Computed values

Compound & Symmetry & System & Method & Remark & Result \\
\hline
AlH(CH$_3$)$_2$Cl* + TaCl$_4$* → Ta(CH$_3$)Cl$_4$* + AlH(CH$_3$)Cl* on Al$_3$Ta(110) (Al termination) & - & - & rev-vdW-DF2 & the saddle is only one stage's, and another may be higher; the barrier may be too low, as DFT didn't follow the whole path; DFT didn't follow the whole path & Al-C distance in the transition state (breaking bond) 2.50 Å; C-Ta distance in the transition state (forming bond) 2.60 Å; magnitude of the transition state's imaginary frequency (rigid slab) 130 cm-1; net Bader charge on the adsorbate in the transition state -2.98 e; zero-point correction to the forward barrier -0.04 eV \\
reaction of [Pd(H$_2$O)$_4$]²⁺ with C$_2$H$_2$N$_3$⁻ in water to give [Pd(C$_2$H$_3$N$_3$)(OH)(H$_2$O)$_2$]⁺ and H$_2$O & - & ligand, in any protonation state: 1,2,4-triazole & DLPNO-CCSD(T)/CBS//B3LYP-D4 plus ωB97M-V/SMD solvation with no outer waters & the same calculation in ωB97M-V/SMD missed its lab check; the method's mean absolute error on like measurements is 9.5 log units & log10 of the binding constant at 25 °C 25.4 \\
free-standing α-Ga$_2$O$_3$ in the corundum structure (R$\bar{3}$c, (01$\bar{1}$2) slab, thickness = 8 cation layers) & - & indices based on a 5.0 × 5.0 × 13.4 Å unit cell, bare surfaces & r2SCAN+rVV10 & not checked against measurements; the k-mesh can miss a band edge & electron affinity (from the bulk band edge, mean of both faces) 3.80 eV \\
a-GaZnO (Ga:Zn = 1:5) & - & Ga atom (neighbours O at 1.85, 1.86 and 1.88 Å; nearest metal Zn at 2.89 Å; 1.75 Å from the defect) with the most spin in its sphere at an O vacancy holding one H (charge 0; as H on metal; the missing O was bonded to 1 Ga and 3 Zn; nearest metals Ga at 1.7 Å, Zn at 2.1 Å, Zn at 2.1 Å, Zn at 2.5 Å and Ga at 3.2 Å) & DFT (r2SCAN) & not checked against measurements; a learned potential made the glass; this method's Ga and In couplings were 30 to 70% too small in two measured radicals; the isotropic part lacks core polarization; this form is never the stable one in HSE06 & isotropic ⁶⁹Ga hyperfine coupling 2161 MHz; principal ⁶⁹Ga hyperfine value (smallest in size) 2087 MHz; principal ⁶⁹Ga hyperfine value (middle in size) 2089 MHz; principal ⁶⁹Ga hyperfine value (largest in size) 2308 MHz \\
V_O defect in the interface region of Al$_2$SiO$_5$ on GaN(0001) & - & 0.8 Å into the amorphous Al2SiO5 from interface 1, the Ga face, (0001), of GaN against Al2SiO5, total charge +1, reaction: H in the O vacancy → the vacancy + H on a nearby anion & DFT (r2SCAN) & one path at one site in one model; not checked against measurements & forward barrier 2.51 eV \\
borophosphosilicate glass with three B and two P to 14 Si (modelled as Si28B6P4O75) & - & reaction Si-O + HF → Si-F + H-O of one molecule with one Si-O bond, at one 1.6 Å bond picked for a low transition state, with the attacked Si bonded to 4 O, and the leaving O to 2 Si at an angle of 138° to the bond & r2SCAN+rVV10 & this method missed its lab check on reaction energies; the glass is a bond-switching model & free energy of reaction (each gas at 1 bar, 25 °C) 0.17 eV; free energy of reaction (each gas at 1 bar, 400 °C) 0.74 eV; free energy of reaction (each gas at 1 bar, 900 °C) 1.49 eV \\
baddeleyite-type HfO$_2$ & - & carbon interstitial (C$_{\mathrm{i}}$), spin state with total moment 1 μB for defect charge -3 and 0 μB for defect charge -4, metastable form of the defect at charge -4 & DD-r2SCAN & one charge is never the lowest (negative U); the same atoms are lower as another defect; such barriers missed their lab check, and real ones can be far lower & classical capture barrier from the configuration-coordinate curves (electron capture at charge -3) 0.02 eV; Marcus capture barrier (electron capture at charge -3) 0.00 eV \\
the gas-phase dissociative ionization e⁻ + Pd(allyl)(OH) → Pd(OH)⁺ + allyl + 2 e⁻ & - & - & r2SCAN-D4//ωB97X-D3(BJ) & not checked against measurements & thermochemical threshold energy at 0 K 11.70 eV \\
fluorinated MgO(111), with 13.1 bridging F per nm² & - & - & r2SCAN ΔSCF on r2SCAN+rVV10 geometries & its lab check passed, but had no case like this & core-level O 1s binding energy (interior line, about 3 Å deep, from the vacuum level, calibrated to one measured line) 536.69 eV \\
ordered Ge$_{0.25}$Si$_{0.75}$ & P$\bar{4}$m2, tetragonal & vanadium-for-germanium substitution, alloy with an ordered atomic arrangement & DD-RSH-CAM & this charge state isn't settled & distance from the V atom to its nearest neighbour, Si (charge +1) 2.50 Å; displacement of the V atom from the lattice site (charge +1) 0.15 Å; distance from the V atom to its nearest neighbour, Si (charge -1) 2.45 Å; displacement of the V atom from the lattice site (charge -1) 0.04 Å \\
interstitial O in non-crystalline In-Ga oxide of metal ratio In:Ga = 1:2 & - & peroxide site, bond lengths at q = 0: O(1)–Ga 1.93 Å, O(1)–In 2.58 Å, O(2)–In 2.09 and 2.22 Å & hybrid DFT (HSE06) & a learned potential made the glass; not checked against measurements, and a related check on crystals missed; the RPA puts such levels lower in energy; one site in one model & transition level below conduction band (0/-2) 1.02 eV \\
wurtzite AlN with Ca on 16.7% of the cation sites and Ti on 16.7% of the cation sites & - & stress-free, one quasi-random Al32Ca8Ti8N48 cell, uniform polarization reversal through the layered hexagonal structure & r2SCAN+rVV10 & not checked against measurements & switching barrier 169.9 meV per formula unit; energy of the reversed state relative to the start, with the dopants left in place -5.3 meV per formula unit; spontaneous polarization (half the charge switched along c) 118.9 μC/cm² \\